Calculated properties

DFT-HSE06 run on iron (Fe), slab cut parallel to the (0001) plane, roughly 8 Å in thickness, outermost Fe sites occupied by Ni finished: net magnetization = 1.81 μB per atom
DFT-HSE06 run on B2 ruthenium aluminide, Al-site Be, Be doping level: 3.7% finished: electronic density of states near the Fermi level (within about 0.4 eV) = 0.650 states/eV per atom
DFT-PBEsol run on tetragonal sodium borohydride in P4_2/nmc, No. 137, (110) face, 9.0 Å thin film finished: ionization energy = 6.95 eV
DFT-r2SCAN run on hexagonal Y4ZnN3 in P6_3/mmc, No. 194, neutral H interstitial defect, vs. pure elements, 48 atoms/cell finished: energy of formation = -0.33 eV